Computed values

formula  space group  functional  N_3d(E_F) of V in states/(eV·V atom)  N_4d(E_F) of Ru in states/(eV·Ru atom)
V₃Ru₅  Cmmm  r²SCAN  0.52  0.58